Calculated properties

clean (111) surface of iridium, Cl atom (in BCl2; bonded to B) of the adsorbed product of the step BCl3 → BCl2* + Cl*, adsorbate coverage of 0.98 per nm² by r²SCAN+rVV10 (remark: the product may have lower forms) → internuclear distance of the chlorine-boron bond 1.79 angstrom, height relative to the topmost heavy atom of the surface before adsorption 3.0 angstrom